In-doped wurtzite GaN with In on 16.7% of cation sites, (0001) epitaxial film, +2% biaxial strain, alloy modeled by one Ga₄₀In₈N₄₈ SQS by r2SCAN+rVV10 -> mean bond distance of In to its bonded neighbours 2.140 Å